Calculated properties

compound & space group & system & theory & remark & result \\
\hline
scandium- and fluorine-doped tetragonal ZrO2 (space group P42/nmc) with Sc on 3.12% of the cation sites and F on 1.56% of the anion sites & - & fully relaxed Zr31ScO63F supercell, one special quasi-random structure & HSE06 on r2SCAN+rVV10 geometries & not checked against measurements & highest filled level relative to the polar Pca21 phase's (aligned at the anions) -0.17 eV; lowest empty level relative to the polar Pca21 phase's (aligned at the anions) -0.01 eV \\
decomposition of adsorbed MoO2I to adsorbed MoO2 and adsorbed I on the silicon-terminated (10-11) face of hexagonal MoSi2 & - & - & harmonic transition-state theory on rev-vdW-DF2 & this method missed its lab check on barriers; the barrier may be too low, as DFT didn't follow the whole path & log10 of the forward rate constant in s⁻¹ (200 °C) 4.3; log10 of the forward rate constant in s⁻¹ (300 °C) 5.7; log10 of the forward rate constant in s⁻¹ (400 °C) 6.7 \\
bare Pt(111) & - & reaction HfCp2Cl2 → Hf(C5H5)Cl2* + C5H5* (HfCp2Cl2 = dichlorobis(cyclopentadienyl)hafnium), 1.07 nm² cell, gas at 10 Pa & transition-state theory on r2SCAN+rVV10 & this method missed its lab check on sticking probabilities; a lower, reacted state exists; its electronic state is in doubt; the saddle covers only part of the step; the saddle may be that of another motion; with estimated vibrations & log10 of the net rate per site in s⁻¹, ignoring competing reactions (150 °C) 4.1; log10 of the net rate per site in s⁻¹, ignoring competing reactions (250 °C) 4.1; log10 of the net rate per site in s⁻¹, ignoring competing reactions (350 °C) 4.0; log10 of the net rate per site in s⁻¹, ignoring competing reactions (450 °C) 4.0 \\
cubic Ir2P & Fm-3m, cubic & - & r2SCAN & not checked against measurements; the lattice has imaginary phonons at 295 K in one or more functionals & share of the Fermi surface area (closed hole pockets) 100 % \\
gaseous PdO2 & - & name: palladium dioxide & ωB97M-V without VV10//ωB97X-D3(BJ) & not checked against measurements; a ground state's spin is unsure; spin-contaminated & mean static electronic polarizability 6.46 Å³ \\
amorphous Si3N4 film surface with NH2 and NH site densities of 4.3 and 4.3 nm⁻², respectively & - & reaction N-H* + HfCl4 → N-HfCl3* + HCl at a full inhibitor layer of 1,2-ethanedithiol (bound by ethanedithiol + NH2* → C2H5S2* + NH3; 3.4 per nm²), less one molecule per cell,, cell footprint 1.16 nm² & r2SCAN+rVV10 & not checked against measurements; its edge-sharing tetrahedra may be unusually reactive; one patch of a glass that a learned potential made; other bonds change too; the reference layer relaxed to a lower form; the slab has a lower form & reaction energy (from the separated reactants to the adsorbed products) 0.13 eV; reaction energy (from the separated reactants to the separated products) 0.31 eV \\
the reaction NO* → N* + O* on N/Ti-terminated TiN(100) & - & - & harmonic transition-state theory on r2SCAN+rVV10//rev-vdW-DF2 & the same calculation in rev-vdW-DF2 missed its lab check on barriers & log10 of the forward rate constant in s⁻¹ (200 °C) 2.6; log10 of the forward rate constant in s⁻¹ (300 °C) 4.4; log10 of the forward rate constant in s⁻¹ (400 °C) 5.7; log10 of the backward rate constant in s⁻¹ (300 °C, per site at unit coverages) -6.7 \\
amorphous WO3 with 4.1 OH/nm² (model of the native oxide on W) & - & tetrakis(dimethylamido)hafnium adsorbed, cell footprint 1.46 nm² & transition-state theory on rev-vdW-DF2//r2SCAN+rVV10 & not checked against measurements; one patch of a glass that a learned potential made & Arrhenius activation energy of molecular desorption (250 °C) 1.47 eV; log10 of the rate constant of molecular desorption in s⁻¹ (150 °C) 4.1; log10 of the rate constant of molecular desorption in s⁻¹ (250 °C) 7.5; log10 of the rate constant of molecular desorption in s⁻¹ (350 °C) 9.7; log10 of the rate constant of molecular desorption in s⁻¹ (450 °C) 11.3 \\
amorphous In-Ga oxide (In:Ga = 1:1) & - & In atom (with a share of the trapped electrons; neighbours O at 2.06, 2.20, 2.32, 2.38 and 2.46 Å; nearest metal In at 2.96 Å; 2.99 Å from the defect) at interstitial H (charge -1; as a hydroxyl; nearest metals In at 2.4 Å, In at 2.5 Å, Ga at 2.8 Å, In at 2.9 Å and In at 3.0 Å) & r2SCAN & a learned potential made the glass; it may ionize in a larger cell; metals trap two of the electrons, and in HSE06 such forms are almost never as stable as charge +1; includes a lasting rearrangement of the glass & gain of s electrons in the atom's sphere (relative to the same atom without the defect) 0.10 \\
SF6 on the bare rhodium (111) surface & - & coverage 1.01 per nm², reacted: split into SF3 (on Rh) and 3 × F (on Rh), 3 S-F bonds opened & vdW-DF2 & the same calculation in r2SCAN+rVV10 missed its lab check; other products may be lower & reactive adsorption energy from the gas (negative if exothermic) -2.77 eV \\
gaseous FeCpCl(CO) & - & name: carbonylchloro(cyclopentadienyl)iron & PBE0-D3(BJ)//ωB97X-D3(BJ) & a ground state's spin is unsure & electronic energy of the quintet relative to the triplet 0.02 eV \\
cubic OsSi & Pm-3m, cubic & silicon self-interstitial & PBEsol + defect scattering theory & not checked against measurements; a host atom left its site as it relaxed; spin-orbit coupling would change it; may not be converged with the cell's size & residual resistivity in the dilute limit 15.3 μΩ cm per at.% \\
vacant O site in amorphous In–Ga–Zn oxide (In:Ga:Zn = 2:3:1) & - & 174-atom model no. 8, E_F = E_CBM, chemical potential from ½O2 & HSE06 (relaxed in HSE06) & a learned potential made the glass; not checked against measurements; the highest saddle's energy is only estimated; corrected for the glass's own relaxation & lowest formation energy plus long-range migration barrier (charge +2) 3.49 eV \\
CHCN adsorbed on Si-terminated CoSi2(111) & - & - & rev-vdW-DF2 & this method missed its lab check & formation energy (against CH4(g), NH3(g) and H2(g)) 3.55 eV \\
gas-phase dissociative electron attachment e⁻ + Ga(C5Me5)Me → GaMe + C5Me5⁻ & - & - & B2GP-PLYP-D3(BJ)//ωB97X-D3(BJ) & not checked against measurements & thermochemical threshold energy at 0 K -0.08 eV \\
wurtzite AlN & P63mc, hexagonal & vacancy on the aluminum sublattice neighboring a substitutional carbon impurity at the nitrogen site, charge -1, spin 1/2, about Cs symmetry, nucleus: Al with 4 N at 1.86 to 1.89 Å, 1.89 Å from the atom with the most spin & PBEsol on HSE06 geometries & this charge is never the stable one; the isotropic part lacks core polarization & isotropic ²⁷Al hyperfine coupling a -18.1 MHz; axial ²⁷Al hyperfine coupling b (A∥ = a + 2b) 0.94 MHz \\